Calculations on a Mg(Si) center in 3C-silicon carbide (3C polytype, charge 0, spin 1, about C3v symmetry, nucleus: Mg with 4 C at 2.04 to 2.14 Å, part of the defect, 2.13 Å from the atom with the most spin) with DD-PBE0 on HSE06 geometries yield a CQ(²⁵Mg) of -16.8 MHz and a N↑ − N↓ in the atom's Voronoi cell of 0.098 electrons.
With r²SCAN+rVV10, we obtain for the etch step (*Ge)3Ge(NH2) + HCl(g) → (*Ge)2GeCl(NH2) + *GeH (HCl breaking the Ge-Ge back bond) on Ge(111) whose top-layer Ge atoms each carry one H (cell area 1.25 nm²) a ΔZPE of activation from the adsorbed state of -0.17 eV, a ZPE(TS) − ZPE(separated reactants) of -0.02 eV and a zero-point contribution to the reaction energy, referenced to the separated reactants and taken to the product of 0.06 eV.
Calculations on the recoil ejection of HfCl from the surface of chlorinated monoclinic-phase HfO2(-111), 2.3 nm⁻² terminal Cl plus 6.9 nm⁻² bridging Cl (HfCl with its bridging ligands kicked collectively along the outward normal, 6 Hf–O + 1 Hf–Cl + 1 Cl–Hf bonds to the surface, Hf depth 2.88 Å below the top atom, cell area 1.31 nm², 0 K) with r2SCAN meta-GGA yield an average QTAIM charge of the Cl atoms directly bonded to it before the impulse of -0.65 e, an average QTAIM charge of the Hf atoms directly bonded to it before the impulse of 2.54 e and an average QTAIM charge of the O atoms directly bonded to it before the impulse of -1.30 e.
Calculations on the reaction Al(CH3CH(CH2)CH3)3* → Al(CH3CH(CH2)CH3)2* + CH3CH(CH2)CH3* on Al-terminated RuAl(100) precovered with 1.9 CH3CH(CH2)CH3 per nm² (A = 1.61 nm²) with harmonic transition-state theory on optB88-vdW//rev-vdW-DF2 (remark: the same calculation in rev-vdW-DF2 missed its lab check on clean surfaces' barriers; may be too fast, as any rise to the separated fragments isn't counted) yield a log10 of the forward rate constant in s⁻¹ at 200 °C of 5.8, a log10 of the forward rate constant in s⁻¹ at 300 °C of 7.1 and a log10 of the forward rate constant in s⁻¹ at 400 °C of 8.1.
With r²SCAN+rVV10//rev-vdW-DF2, we obtain for the reaction MoO2Br2* → MoO2Br* + Br* on Si-terminated Mo3Si(110) precovered with 7.4 CH3 per nm² (1.35 nm² cell) (remark: the same calculation in rev-vdW-DF2 missed its lab check on clean surfaces' barriers; the layer has a lower arrangement that the search missed; the surface itself rearranges; the layer rearranges into a higher form than its reference, and a lower one may exist) a TS energy vs. gas-phase reactant of 0.00 eV and a change in apparent activation energy relative to the clean surface, both measured from the gas phase of 3.05 eV.
Calculations on a primary knock-on antimony atom in GaSb (gallium antimonide) in F-43m, #216 (one simulation of a primary knock-on atom with 4 bonds to gallium, 0 K cell of 144 atoms, launched with 8.29 eV roughly 3° off [-1-1-1] and 3° from head-on toward a bonded neighbor, launch line passing 0.1 Å from the gallium atom 2.6 Å ahead) with r²SCAN molecular dynamics yield a number of surviving Ga vacancies of 1, a number of surviving Sb vacancies of 0.00, a residual misplaced atom count (interstitial, shifted or anti-site) of 1, a number of replacement atoms (excluding antisites) of 0.00 and a final PKA displacement of 0.3 Å.
With harmonic transition-state theory on rev-vdW-DF2, we obtain for the reaction Ru(cymene)(tmm)* → Ru(CH2C(CH)CH2)(cymene)* + H* on Ru(0001) precovered with 10.1 H per nm² (1.59 nm² cell, cymene: p-cymene, tmm: trimethylenemethane) (remark: this method missed its lab check on clean surfaces' barriers; the search may have missed a lower arrangement of the layer; may be too fast, as any rise to the separated fragments isn't counted) a log10 of the forward rate constant in s⁻¹ at 200 °C of 11.0, a log10 of the forward rate constant in s⁻¹ at 300 °C of 11.4 and a log10 of the forward rate constant in s⁻¹ at 400 °C of 11.7.
With r2SCAN meta-GGA, we obtain for an O atom (of a hydroxyl; neighbours Ga at 1.99 Å (which has 5 O), Ga at 2.01 Å (5 O); H at 0.966 Å; 0.97 Å from the defect) at interstitial H (charge -1; as a hydroxyl; nearest metals Ga at 2.5 Å, Ga at 2.5 Å, Ga at 2.6 Å, Ga at 3.0 Å and Ga at 3.1 Å) in amorphous gallium zinc oxide with an atomic Ga:Zn ratio of 2:1 (remark: not checked against measurements; a learned potential made the glass; metals trap two of the electrons; includes a lasting rearrangement of the glass; without the cell's charged background, about 0.2 eV higher per unit of positive charge; with the core hole its sign may differ) an initial-state O 1s core-level binding energy shift relative to the O average in the defect-free film of -0.14 eV and an O 1s binding energy shift without final-state effects, relative to the same atom in the absence of the defect of 0.46 eV.
With r2SCAN meta-GGA, we obtain for the v(O)-In(Sn) complex in alpha-stannous oxide in P4/nmm, #129 (defect charge of -1) (remark: the vacancy's electrons may be shared out unevenly) an average net Bader charge of 2 oxygen atoms at a distance of 2.2 Å from the defect centre of -1.31 e, an average net Bader charge of 2 tin atoms at a distance of 2.7 Å from the defect centre of 0.94 e, a QTAIM charge of a single Sn atom 2.8 Å away from the defect centre of 0.86 e, a QTAIM charge of a single O atom 3.0 Å away from the defect centre of -1.31 e, an average net Bader charge of 2 oxygen atoms at a distance of 3.6 Å from the defect centre of -1.31 e and an average net Bader charge of 4 tin atoms at a distance of 3.8 Å from the defect centre of 1.31 e.
With binary-encounter-Bethe (BEB) theory on Hartree-Fock orbitals with an ωB97M-V threshold, we obtain for gaseous W(CO)5(SMe2) (name: pentacarbonyl(dimethyl sulfide)tungsten) (remark: not checked against measurements) a Maxwellian-averaged ionization rate coefficient at an electron temperature of 2 eV of 1.4e-15 m³/s, a Maxwellian-averaged ionization rate coefficient at an electron temperature of 3 eV of 7.7e-15 m³/s, a Maxwellian-averaged ionization rate coefficient at an electron temperature of 5 eV of 3.8e-14 m³/s and a Maxwellian-averaged ionization rate coefficient at an electron temperature of 10 eV of 1.8e-13 m³/s.
Calculations on a Ta atom (in Cl3Ta; bonded to 3 Cl, and to 3 O of the surface) of the adsorbed product of the step O-H* + O-TaCl4* → (O)2TaCl3* + HCl (earlier: TaCl5 binds at O-H and loses Cl as HCl) on OH-terminated amorphous Ta2O5 (4.7 OH nm⁻²) (coverage 0.79 × 10¹⁴ cm⁻²) with HSE06 ΔSCF on r²SCAN+rVV10 geometries (remark: not checked against measurements; one small patch, and a learned potential made the glass; the surface is metastable, as it has a lower form; the product may have lower forms; less sure for a transition metal in a compound) yield a shift in Ta 4f7/2 core ionisation energy relative to tantalum attached to 5 Cl in TaCl5 gas of -3.15 eV.
With r²SCAN on HSE06 geometries, we obtain for Nb on C's site in C in Fd-3m (charge -1, spin 1, about Td symmetry, nucleus: C with 4 C at 1.54 to 1.56 Å, 2.96 Å from the atom with the most spin, mean of 12 alike) a N↑ − N↓ in the atom's Voronoi cell of 0.006 electrons.
Calculations on randomly placed Mg atoms on W sites in W in Im-3m (6.0 per 100 lattice sites, atoms at rest, averaged over directions) with PBEsol + Kubo-Greenwood (remark: spin-orbit coupling, which is left out, would probably raise it) yield a residual resistivity ρ0 of 42.7 μΩ·cm and a ratio of residual resistivity ρ0 to defect content of 7.1 μΩ cm per % of sites.
With PBEsol ΔSCF on r²SCAN+rVV10 geometries, we obtain for a Hf atom (bonded to 4 Br, and to 2 O of the surface) of intact adsorbed HfBr4 on OSiMe3- and OH-terminated amorphous SiO2 (2.1 and 2.1 per nm², respectively) (coverage 0.69 × 10¹⁴ cm⁻²) (remark: not checked against measurements; one small patch, and a learned potential made the glass; the surface is metastable, as it has a lower form; less sure for a transition metal in a compound) a shift in Hf 4f7/2 core ionisation energy relative to hafnium attached to 4 Br in HfBr4 gas of -1.97 eV.
Calculations on an ordered alloy formed by replacing 1 out of every 8 Ga atoms with B in GaAs (gallium(III) arsenide) in F-43m, #216 (charge-neutral Ga7BAs8 cell with F-43m symmetry, under [111] uniaxial tensile stress, remaining stresses zero) with RPBE (remark: the structure may change to another form before the highest stress) yield a true stress in tension at 17.3% strain of 7.97 GPa, a true stress in tension at 18.8% strain of 7.89 GPa and a true stress in tension at 21.2% strain of 7.40 GPa.
Calculations on Si-Cl scission by HF2⁻ (aq., Si(SiH3)3-Cl cluster for post-halogen-etch Si) (2 additional explicit water molecules, 1 M etchant, associative mechanism) with LC-ωPBE-D3(BJ)/SMD//B3LYP-D4 (remark: this method missed its lab check; the change with temperature is unreliable; rough, as its top isn't a saddle) yield a decadic logarithm of the Eyring–Polanyi rate per bond in s⁻¹ at 80 °C with etchant at 1 mol dm⁻³ of 8.0.
Calculations on polar orthorhombic (Pca21) ZrO2 with La on 6.25% of the cation sites, compensating vacancies on 1.56% of the O sites and uncompensated vacancies on 3.12% of the O sites (stress-free, one quasi-random Zr30La2O61 cell) with DFT (PBEsol) (remark: not checked against measurements) yield a computed VBM–CBM gap (counting any defect levels) of 0.28 eV.
With HSE06 on r²SCAN geometries, we obtain for an In atom (bonded to 6 O at 2.12 to 2.19 Å) in amorphous In-Ga oxide (In:Ga = 3:1) (defect-free, quenched sample 6) (remark: such values missed their lab check, which had only other elements; a learned potential made the glass) a ¹¹⁵In quadrupole coupling C_Q (eQV_zz/h) of 106 MHz.
With r2SCAN meta-GGA, we obtain for a free-standing 0.68 nm thick (112) film of NbAs in I41md (6 atomic layers, unlike faces with the top one Nb-terminated, with 3.2 H atoms/nm² adsorbed in an ordered layer on the top face) (remark: not checked against measurements; magnetic here, unlike the bulk, perhaps spuriously) an energy of adsorption per hydrogen atom from 1/2 H2, negative when bound, neglecting zero-point vibrations of -0.86 eV.
With r²SCAN with HSE06 band edges + a hydrogenic model with r²SCAN's band mass, we obtain for a Gd(Zn) center in ordered Mg0.125Zn0.875Se in F-43m, #216 (ordered alloy, 4b site with 4 Se nearest neighbors at an average distance of 2.47 Å, Δμ_Gd = 0 eV and Δμ_Zn = 0 eV relative to the elemental phases) (remark: the guest's 4f shell is frozen; not checked against measurements) a formation energy in the 0 charge state with the Fermi level at the valence band maximum of -0.74 eV.
Calculations on host Si-O bond close to the interface of an amorphous Y2O3 film on amorphous SiO2 (0.7 Å into the amorphous SiO2 from interface 1, total charge 0, reaction: among the atoms of Si-O + a free H atom, a step that breaks Y-O, Y-O and Si-O and forms Y-O, Y-O, Y-O and O-H) with r²SCAN+rVV10 (remark: one path at one site in one model; an end point may not be fully relaxed; may include a change elsewhere in the stack; not checked against measurements) yield a reaction energy, ΔE of -0.49 eV.
Calculations on an O atom (neighbours Zn at 1.91 Å (which has 4 O), In at 2.09 Å (6 O), In at 2.18 Å (6 O), In at 2.64 Å (5 O)) in amorphous In-Zn oxide (In:Zn = 2:1) (defect-free, quenched sample 6, 1 eV broadening, energy scale calibrated to ZnO's measured peak) with r²SCAN with a full core hole (remark: not checked against measurements; a learned potential made the glass) yield an O K-edge absorption cross section at the 1st of 3 peaks of 1.03 Mb, a σ_abs at O K-edge peak 2 of 3 of 0.91 Mb and an O K-edge NEXAFS cross section at the 3rd of 3 maxima of 0.57 Mb.
Calculations on atomic I adsorbed on Ni/Si-terminated NiSi(111) precovered with 1.9 acac per nm² (1.54 nm² cell, acac: acetylacetonate) with optB88-vdW//rev-vdW-DF2 (remark: the same calculation in rev-vdW-DF2 missed its lab check on clean surfaces; the clean surface's cell may differ in width) yield a ΔE_ads relative to the clean surface (positive = weaker adsorption) of 0.00 eV.
Calculations on interstitial H in amorphous In-W oxide (In:W = 14:1) (mean over samples) with HSE06 + transition-state theory with r²SCAN prefactors (remark: a learned potential made the glass; the activation energy is too high, to judge by measurements on In-Ga-Zn oxides) yield a log10 of the defect diffusion coefficient in cm²/s at 100 °C, with the Fermi level at the CBM and trapping at charge -1 of -18.2, a log10 of the defect diffusion coefficient in cm²/s at 200 °C, with the Fermi level at the CBM and trapping at charge -1 of -14.7, a log10 of the defect diffusion coefficient in cm²/s at 300 °C, with the Fermi level at the CBM and trapping at charge -1 of -12.4 and a log10 of the defect diffusion coefficient in cm²/s at 400 °C, with the Fermi level at the CBM and trapping at charge -1 of -10.8.